A (11-20) thin film of TaWC2 (ca. 7 Å thick, outermost tantalum exchanged for molybdenum) was studied in HSE06, where its computed band-gap energy equals 0.0 eV.

The (10-10) surface of Ca3Mg4Y2 (P-3m1) (9.5 Å film) was studied in HSE06, where its computed band-gap energy equals 0.0 eV.